Calculated properties

Formula; Space group; System; Theory; Calculated energy gap [eV]
ordered Sn0.4Ge0.6Te; No. 166; -; GGA-PBEsol; 0.00
Au4TeO5; No. 107; -; r²SCAN; 0.00
intermetallic Zr6ZnBi2; No. 189; -; mBEEF; 0.00
1:2 ordered perovskite barium magnesium tantalate; -; -; HSE; 4.93
Pb7Se3Te4; No. 166; -; r²SCAN; 0.91
niobium cobalt germanide (Nb2Co3Ge); No. 194; -; HISS; 0.00
C12H4Br4O2; No. 14; at 4 GPa; HSE06+D3(BJ); 1.37
yttrium lead carbide (Y3PbC); No. 221; -0.8% biaxial strain in the (110) plane; TM; 0.00